Simulation summary

4H-SiC (P63mc), B on C's site next to a vacancy of Si, on the hexagonal site of Si and the quasi-cubic site of C, net spin 1 μB at charge +2 and 0 μB at charge +1, in a metastable form at charge +1 / HISS (remark: it has rearranged away from the named sites; a lower state was found; one charge is never the lowest (negative U); the same atoms are lower as another defect; this method missed its lab check) / E(1+/2+) - E_VBM: 1.72 eV / E_CBM - E(1+/2+): 1.96 eV
O3 Pb1 Zr1 (#55), gadolinium replacing lead, on the 4h site with 8 O neighbours at a mean 2.73 Å / DFT-HSE06 (remark: the host's gap is unsure; the carriers may be the host's own; this method missed its lab check; 4f levels left out) / E(1-/1+) - E_VBM: 3.65 eV / E_CBM - E(1-/1+): 0.28 eV
β-Ga2O3 (C2/m), Cl on O's site next to Zn on Ga's site, in its lowest form at each charge / HSEsol (remark: not checked against measurements) / E(1+/2+) - E_VBM: 0.40 eV / dε(+2/+1)/dP, referenced to the VBM: 7 meV/GPa / pressure dependence of the (+2/+1) level depth below E_C, d(E_C − E_T)/dP: 37 meV/GPa
α-quartz SiO₂ (#154), complex formed by carbon replacing silicon and a vacancy on the oxygen sublattice, net spin 0 μB at charge 0 and 1 μB at charge -1, in a metastable form at charge 0 / DFT-r2SCAN (remark: it has rearranged away from the named sites; this method missed its lab check) / E(1-/0) - E_VBM: 4.28 eV / E_CBM - E(1-/0): 2.33 eV
wurtzite BeO (P63mc), B on Be's site, net spin 1 μB at charge -2 and 0 μB at charge -3, in a metastable form at charge -2 / DD-r2SCAN (remark: one charge is never the lowest (negative U)) / E(3-/2-) - E_VBM: 9.27 eV / E_CBM - E(3-/2-): 2.45 eV
monoclinic HfO2 (P21/c), N on O's site next to Ta on Hf's site, on the O site with 3 Hf neighbours at a mean 2.08 Å, net spin 1 μB at charge +3 and 0 μB at charge +2, in a metastable form at charge +2 / DFT-r2SCAN (remark: one charge is never the lowest (negative U); the pair isn't bound at some charges; this method missed its lab check) / E(2+/3+) - E_VBM: 1.01 eV / E_CBM - E(2+/3+): 3.58 eV
bixbyite In₂O₃ (#206), complex formed by titanium replacing indium and a vacancy on the indium sublattice, on the In site with 6 O neighbours at a mean 2.18 Å and the In site with 6 O neighbours at a mean 2.19 Å, net spin 1 μB at charge +1 and 0 μB at charge 0 / DFT-HSE06 (remark: one charge is never the lowest (negative U)) / E(0/1+) - E_VBM: 1.86 eV / E_CBM - E(0/1+): 0.75 eV
zinc-blende InSb (F-43m), Bi on In's site / DD-RSH-CAM (remark: an unsure finite-size correction; spin-orbit coupling matters here, and is left out; a lower state may be missing; this method missed its lab check) / E(0/1+) - E_VBM: 0.37 eV / E_CBM - E(0/1+): 0.07 eV
ordered ZnSe₀.₂₅S₀.₇₅ (#215), bismuth replacing selenium, an ordered alloy / DD-RSH-CAM (remark: spin-orbit coupling matters here, and is left out; this method missed its lab check) / E(1+/2+) - E_VBM: 0.71 eV / E_CBM - E(1+/2+): 3.00 eV / E(0/1+) - E_VBM: 1.39 eV / E_CBM - E(0/1+): 2.32 eV / E(1-/0) - E_VBM: 1.94 eV / E_CBM - E(1-/0): 1.77 eV
beta-Si₃N₄, complex formed by germanium replacing silicon and phosphorus replacing silicon, in its lowest form at each charge / DD-r2SCAN (remark: its two charges lie on unlike sites or axes; not checked against measurements) / E(1-/1+) - E_VBM: 4.59 eV / dε(+1/-1)/dP, referenced to the VBM: 15 meV/GPa / pressure dependence of the (+1/-1) level depth below E_C, d(E_C − E_T)/dP: -1 meV/GPa
HfSiO4 (I41/amd), Ni on Hf's site, net spin 2 μB at charge -2 and 1 μB at charge -3 / DFT-r2SCAN (remark: this method missed its lab check) / E(3-/2-) - E_VBM: 5.81 eV / E_CBM - E(3-/2-): 0.18 eV
diamond (C), indium substitutional, net spin 2 μB at charge +1 and 1 μB at charge 0 / DFT-r2SCAN (remark: this method missed its lab check) / E(0/1+) - E_VBM: 0.40 eV / E_CBM - E(0/1+): 3.96 eV
w-AlN, iridium replacing aluminum, net spin 2 μB at charge 0 and 3 μB at charge -1 / DFT-r2SCAN (remark: this method missed its lab check) / E(1-/0) - E_VBM: 2.67 eV / E_CBM - E(1-/0): 2.23 eV
ordered GeSe₀.₇₅S₀.₂₅ (#2), cadmium replacing germanium, an ordered alloy, on the 2i site with 1 S + 2 Se neighbours at a mean 2.53 Å / DD-RSH-CAM (remark: a charge may not be stable) / E(2-/0) - E_VBM: 1.22 eV / E_CBM - E(2-/0): 0.19 eV
K adatom on a freestanding 1T-phase SnSe₂ monolayer / dielectric-dependent range-separated hybrid r2SCAN (remark: a shallow level, mostly set by the cell's size; depends on the cell's size; such values missed their lab check) / E(0/1+) - E_VBM: 1.64 eV / E_CBM - E(0/1+): 0.72 eV / charge-state transition energy E(+1/0) on the absolute vacuum scale: -5.41 eV
ordered Hf₀.₅Zr₀.₅O₂ (#65), manganese replacing zirconium / DD-RSH-CAM (remark: less sure for a partly filled d or f shell; a charge may not be stable; the carriers may be the host's own; this method missed its lab check) / E(2+/3+) - E_VBM: 1.01 eV / E_CBM - E(2+/3+): 5.51 eV / E(1+/2+) - E_VBM: 1.04 eV / E_CBM - E(1+/2+): 5.49 eV / E(0/1+) - E_VBM: 1.53 eV / E_CBM - E(0/1+): 4.99 eV
GaAlSb2 (P-4m2), Mn on Ga's site, an ordered alloy / DFT-HSE06 (remark: spin-orbit coupling matters here, and is left out; may be too deep; less sure for a partly filled d or f shell; this method missed its lab check) / E(1-/0) - E_VBM: 0.11 eV / E_CBM - E(1-/0): 0.98 eV
tetragonal MgF₂, iridium replacing magnesium / DFT-HSE06 (remark: spin-orbit coupling matters here, and is left out; less sure for a partly filled d or f shell; the host's gap may be too narrow) / E(2-/1-) - E_VBM: 8.71 eV / E_CBM - E(2-/1-): 0.76 eV
diamond-cubic Ge (Fd-3m), Al on Ge's site next to N on Ge's site, net spin 0 μB at charge 0 and 1 μB at charge -1 / DD-r2SCAN (remark: one charge is never the lowest (negative U)) / E(1-/0) - E_VBM: 0.45 eV / E_CBM - E(1-/0): 0.25 eV
an extra Ni atom in porous organosilicate glass (SiCOH) with two methyl groups to three Si, mean over cells' lowest sites / PBEsol on r2SCAN geometries (remark: not checked against measurements; the glass is a bond-switching model) / E(1+/2+) - E_VBM: 0.38 eV / E(0/1+) - E_VBM: 2.60 eV
Mg adatom defect in free-standing monolayer MoTe₂ (2H phase) / dielectric-dependent range-separated hybrid r2SCAN (remark: the defect holds the carrier little better than the perfect sheet does; such values missed their lab check) / E(1-/0) - E_VBM: 1.85 eV / E_CBM - E(1-/0): 0.05 eV / charge-state transition energy E(0/-1) on the absolute vacuum scale: -3.55 eV
Ga1 In1 O4 Zn1 (#10), complex formed by nitrogen replacing oxygen and a vacancy on the zinc sublattice, with its cations ordered, on the O site with 2 Ga + 2 Zn neighbours at a mean 1.99 Å, net spin 1 μB at charge +2 and 2 μB at charge +1, in a metastable form at charge +2 / HISS (remark: the same atoms are lower as another defect; this method missed its lab check) / E(1+/2+) - E_VBM: 1.76 eV / E_CBM - E(1+/2+): 2.28 eV
one additional Co atom in an amorphous SiOₓ network with x = 1.75, mean over cells' lowest sites / PBEsol on r2SCAN geometries (remark: not checked against measurements; the glass is a bond-switching model; this method may prefer other sites) / E(1-/0) - E_VBM: 3.19 eV
argutite (GeO₂), copper replacing germanium, net spin 3 μB at charge 0 and 2 μB at charge -1 / DFT-HSE06 / E(1-/0) - E_VBM: 0.35 eV / E_CBM - E(1-/0): 3.42 eV
orthorhombic Ta₃N₅, cobalt replacing tantalum, on the 4c site with 6 N neighbours at a mean 2.08 Å / G0W0 from r2SCAN + r2SCAN relaxation energies (remark: less sure for a partly filled d or f shell; not converged with the cell's size; not checked against measurements) / E(2+/3+) - E_VBM: 0.90 eV
diamond cubic Si (Fd-3m), Au on Si's site next to Ge on Si's site, net spin 2 μB at charge +1 and 3 μB at charge 0 / DFT-HSE06 (remark: the spin is unsure) / E(0/1+) - E_VBM: 0.25 eV / E_CBM - E(0/1+): 0.89 eV
interstitial Mo in amorphous Hf₂Si₂O₅N₂, mean over cells' lowest sites / PBEsol on r2SCAN geometries (remark: not checked against measurements; a learned potential made the glass; this method may prefer other sites) / E(0/2+) - E_VBM: 1.79 eV
zircon-type ZrSiO₄, nickel replacing silicon / DD-RSH-CAM (remark: less sure for a partly filled d or f shell; this method missed its lab check) / E(0/1+) - E_VBM: 1.67 eV / E_CBM - E(0/1+): 6.33 eV / E(1-/0) - E_VBM: 2.02 eV / E_CBM - E(1-/0): 5.98 eV / E(2-/1-) - E_VBM: 4.11 eV / E_CBM - E(2-/1-): 3.89 eV
monoclinic ZrO₂ (#14), selenium replacing oxygen, on the O site with 3 Zr neighbours at a mean 2.09 Å, net spin 0 μB at charge 0 and 1 μB at charge -1 / DFT-r2SCAN (remark: one charge would lose its carrier to a band; this method missed its lab check) / E(1-/0) - E_VBM: 4.20 eV / E_CBM - E(1-/0): -0.05 eV
GaAl7N8 (Cm), interstitial Mn, an ordered alloy / r2SCAN with HSE06 band edges (remark: a lower state may be missing; less sure for a partly filled d or f shell; the host's gap may be too narrow) / E(1+/2+) - E_VBM: 2.52 eV / E_CBM - E(1+/2+): 2.71 eV / E(0/1+) - E_VBM: 4.02 eV / E_CBM - E(0/1+): 1.21 eV
wurtzite GaN (P63mc), Mn on Ga's site next to Zn on Ga's site, in its lowest form at each charge / DFT-HSE06 (remark: not checked against measurements) / E(0/1+) - E_VBM: 0.90 eV / dε(+1/0)/dP, referenced to the VBM: 5 meV/GPa / pressure dependence of the (+1/0) level depth below E_C, d(E_C − E_T)/dP: 33 meV/GPa
ordered AlSb₀.₁₂₅As₀.₈₇₅ (#216), tin replacing aluminum, an ordered alloy, on the 16e site with 4 As neighbours at a mean 2.48 Å / DFT-HSE06 (remark: this method missed its lab check) / E(0/1+) - E_VBM: 1.62 eV / E_CBM - E(0/1+): 0.05 eV